First-principles data

| crystal | space group | method | highest zone-centre vibration of the computed cell [cm⁻¹] |
|---|---|---|---|
| Zr2TiSnO8 | No. 119 | LDA+U | 876.6 |